DFT results

According to r2SCAN+rVV10, the reaction Si-C + NH3 → Si-NH2 + H-C of one molecule with one Si-C bond in amorphous SiOCN network in which 11% of the atoms are hydrogen (simulation cell Si40O40N18C10H14) (mean over 3 typical bonds) (remark: this method missed its lab check on reaction energies; the glass is a bond-switching model) has a reaction energy (from the free gas and the empty glass, negative if favourable) of 0.57 eV.

According to ωB97M-V/C-PCM//B3LYP-D4, the aqueous oxidation of the Ge-H bond of Ge(GeH3)3-H (a cluster model of germanium) by peracetic acid (3 further explicit waters, etchant at 1 mol/L, one-step oxidation) (remark: this method missed its lab check; B3LYP-D4 and ωB97M-V disagree, so the saddle may be misplaced; probably too high, as this functional overestimates saddles with a long O-O bond; ωB97M-V's barriers for Ge and SiGe are far above those from measured etch rates) has a Gibbs energy barrier at 25 °C (largest rise from the reactants or any minimum reached first) of 137.2 kJ/mol and a log10 of the Eyring rate per bond in s⁻¹ (25 °C, 1 mol/L of etchant) of -11.2.

According to optB88-vdW//rev-vdW-DF2, an adlayer of MoCp on Mo/Si-terminated tetragonal MoSi2(110) (1.25 nm² cell) (remark: not checked against measurements) has a mean formation energy per adsorbate (0.8 per nm², against Mo(s), CH4(g) and H2(g)) of 4.93 eV, a mean formation energy per adsorbate (2.4 per nm², against Mo(s), CH4(g) and H2(g)) of 4.63 eV, a mean formation energy per adsorbate (4.8 per nm², against Mo(s), CH4(g) and H2(g)) of 5.67 eV and a mean formation energy per adsorbate (5.6 per nm², against Mo(s), CH4(g) and H2(g)) of 6.06 eV.

According to r2SCAN+rVV10, Y-doped layered hexagonal Al0.75Sc0.25N (2.08% of cation sites, layers held flat) (stress-free, one quasi-random Al35Sc12YN48 cell) (remark: not checked against measurements) has a lattice constant a of 3.410 Å and a lattice constant c of 4.268 Å.

According to harmonic transition-state theory on optB88-vdW//rev-vdW-DF2, CH3N(CH3)CHO(a) → CH3N(CH3)CO(a) + H(a) on the Cu(111) facet (remark: the same calculation in rev-vdW-DF2 missed its lab check on barriers) has a log10 of the forward rate constant in s⁻¹ (200 °C) of 1.8, a log10 of the forward rate constant in s⁻¹ (300 °C) of 3.7, a log10 of the forward rate constant in s⁻¹ (400 °C) of 5.1, a log10 of the backward rate constant in s⁻¹ (300 °C, per site at unit coverages) of 7.0 and a log10 of the reaction probability per collision from the gas (300 °C) of -6.9.

According to RPBE//r2SCAN+rVV10, the reaction C4H12NSi* + H2O → C4H13NSi + OH* at a full inhibitor layer of bis(dimethylamino)dimethylsilane (bound by SiMe2(NMe2)2 → SiC4H12N* + C2H6N*; 1.3 per nm²) on W(110) (clean surface) (1.48 nm² cell) (remark: r2SCAN+rVV10 missed its lab check on layers' densities and losses; the products lie above the transition state) has an activation barrier (from the adsorbed state) of 0.31 eV and a transition-state energy (relative to the separated reactants) of 0.80 eV.

At the RPBE level, off-center O on Si's site in TiSi [Pnma] (remark: not checked against measurements) shows a formation energy relative to that of O's most stable site (extreme Ti-rich limit, where a native defect costs no energy) of 0.00 eV, a formation energy relative to that of O's most stable site (extreme Si-rich limit, where a native defect costs no energy) of 1.21 eV and a formation energy relative to that of O's most stable site (chemical potentials midway between their two extremes) of 0.00 eV.

According to r2SCAN ΔSCF on r2SCAN+rVV10 geometries, a surface N atom (bonded to 2 H and Si, and to Cl of the adsorbate; 0.9 Å below the adsorbate-free surface's top heavy atom) beside intact adsorbed Cl2 on amorphous Si3N4 with NH2 and NH surface densities of 4.3 and 4.3 nm⁻², respectively (coverage 0.86 per nm²) (remark: its lab check passed, but had no case like this; one small patch, and a learned potential made the glass; the surface is metastable, as it has a lower form) has a core-level N 1s binding energy (from the vacuum level of the adsorbate-free surface, calibrated to one measured line) of 403.31 eV, a core-level N 1s binding-energy shift (relative to the substrate's own line) of 2.29 eV, an initial-state part of the N 1s shift (relative to the substrate's own line) of 2.33 eV and a final-state (screening) part of the N 1s shift (relative to the substrate's own line) of -0.04 eV.

According to rev-vdW-DF2, 2L-ZrSe2 (antiparallel, AbC AcB → AbC BaC sliding) (at -4% biaxial strain, sites lettered from the bottom, anions in capitals) (remark: not checked against measurements) has a lattice constant (fixed at the lone layer's with this strain) of 3.618 Å, a 2D elastic constant C11 of one layer of 81.6 N/m and a 2D elastic constant C12 of one layer of 23.6 N/m.

According to HSE, the hafnium-lithium pair (Hf_In–Li_Zn) in monoclinic InGaZnO4 [P2/m, monoclinic] (with its cations ordered, in its lowest form at each charge) (remark: the pair may not be bound; not checked against measurements) has a transition level above valence band (+2/+1) of 0.11 eV, a pressure coefficient of the transition level's height above the valence band (+2/+1) of -29 meV/GPa and a pressure coefficient of the transition level's depth below the conduction band (+2/+1) of 52 meV/GPa.

According to r2SCAN + transition-state theory with a kT/h prefactor, a regular Si-O bond near the interface of HfO2/SiO2 on Si0.75Ge0.25(001) strained to Si (0.5 Å into the amorphous SiO2 from interface 1, the upper (001) face of Si0.75Ge0.25 against SiO2, total charge 0, reaction: Si-O + H2 → Si-H + H-O) (remark: one path at one site in one model; may include a change elsewhere in the stack; not checked against measurements) has a log10 of the zero-point-corrected reverse rate per second (at 125 °C) of 3.3 and a log10 of the zero-point-corrected reverse rate per second (at 400 °C) of 7.5.

At the r2SCAN on r2SCAN+rVV10 geometries level, a surface Ir atom (bonded to 9 Ir, and to O of the adsorbate; level with the adsorbate-free surface's top heavy atom) beside intact adsorbed SO2 on bare Ir(111) (coverage 0.98 per nm²) shows a Bader charge of Ir (ground state) of 0.18 e and a Bader charge of Ir (with the core hole, counting its charge) of 0.01 e.